Simulation summary

Within HISS, O_i point defect near the interface of a-HfO2 on a-InGaZn4O7 (distance 0.3 Å into a-HfO2 from interface 2, bonding: 1 O (q = +2), 1 Hf + 1 In + 1 Zn (q = -2)) (remark: one site in one model; a metastable level in HSE06; includes a wider rearrangement of the stack; the defect moves or rebonds away from this site; not converged with the cell's size; the same calculation in HSE06 missed its lab check) is found to have a transition level above valence band of amorphous InGaZn4O7 (0/-1) of 2.86 eV.
Within r2SCAN+rVV10, the ligand transfer F* + SiCl2(CH3)2 → Cl* + SiFCl(CH3)2, which hands Cl to a top Zn atom (originally bonded to 4 F and 1 O) on fluorinated wurtzite ZnO(10-10), with 11.9 F per nm² (1.34 nm² cell) (remark: not checked against measurements; the surface is metastable, as it has a lower form) is found to have an energy of the most strongly bound state found (relative to the separated reactants) of -1.74 eV and a reaction energy (from the most strongly bound state found to the separated products) of 0.73 eV.
the reaction N2* → 2 N* on Pt(111) was studied in harmonic transition-state theory on rev-vdW-DF2 (remark: this method missed its lab check on barriers), where its log10 of the forward rate constant in s⁻¹ (200 °C) equals -20.6, its log10 of the forward rate constant in s⁻¹ (300 °C) equals -15.0, its log10 of the forward rate constant in s⁻¹ (400 °C) equals -11.1, its log10 of the backward rate constant in s⁻¹ (300 °C, per site at unit coverages) equals -8.1 and its log10 of the reaction probability per collision from the gas (300 °C) equals -27.9.
The etch step *YF2 + *O + HF(g) + HF(g) → *YF2-F + *O-H + HF(g) (HF splitting its H-F bond over YF2 and O, with a second HF as the proton's relay) on fluorinated bixbyite Y2O3(111) surface with 3.1 bridging F/nm² (lateral cell size: 1.94 nm²) was studied in HSE06-D3(BJ)//r2SCAN+rVV10, where its calculated gap of the thin slab with its surface states (before the step) equals 5.15 eV, its highest occupied level of the slab (before the step, relative to vacuum) equals -6.79 eV, its lowest unoccupied level of the slab (before the step, relative to vacuum) equals -1.63 eV, its calculated gap of the thin slab with its surface states (after the step, with any gaseous product gone) equals 5.17 eV, its highest occupied level of the slab (after the step, with any gaseous product gone, relative to vacuum) equals -7.12 eV and its lowest unoccupied level of the slab (after the step, with any gaseous product gone, relative to vacuum) equals -1.95 eV.
Within LAK on r2SCAN geometries, an O atom (bonded to 2 Ga and 1 Zn at 1.84 to 1.95 Å) in amorphous Ga-Zn-O with Ga:Zn = 1:2 (defect-free quenched configuration #7) (remark: such values missed their lab check; a learned potential made the glass) is found to have a quadrupole coupling C_Q of ¹⁷O of 4.19 MHz.
the third transition state in the aqueous oxidation of the Ge-Si bond of Ge(SiH3)2(OH)-SiH3 (a cluster model of SiGe) by H2O2 with HF (3 further explicit waters, etchant at 1 mol/L, its parts already together, multistep oxidation; at this point: Ge-O forms, O-O breaks and 3 H transfers) was studied in B3LYP-D4/C-PCM, where its Ge-Si distance (bond to the leaving group) equals 4.234 Å, its magnitude of the imaginary frequency equals 473 cm-1, its Ge-O distance (forming bond) equals 2.601 Å and its angle between the forming bond and the bond to the leaving group equals 54 degrees.
Within harmonic transition-state theory on rev-vdW-DF2, the reaction Ti(N(CH3)2)2Cl* → Ti(N(CH3)2)Cl* + N(CH3)2* on N/Ti-terminated TiN(100) (remark: this method missed its lab check on barriers) is found to have a log10 of the forward rate constant in s⁻¹ (200 °C) of -3.2, a log10 of the forward rate constant in s⁻¹ (300 °C) of -0.3, a log10 of the forward rate constant in s⁻¹ (400 °C) of 1.7 and a log10 of the backward rate constant in s⁻¹ (300 °C, per site at unit coverages) of 6.0.
Within HSE06 on r2SCAN+rVV10 geometries, HfO2 (polar orthorhombic, No. 29) doped with Ca and Nb on 6.25% and 12.5% of the cation sites respectively (no applied stress, Hf26Nb4Ca2O64 quasirandom supercell (one configuration), homogeneous reversal via polar-spacer layer interchange) (remark: not checked against measurements; may be too low, as this method's own top may lie elsewhere; another path to the same state is lower) is found to have a switching barrier of 22.5 meV per formula unit.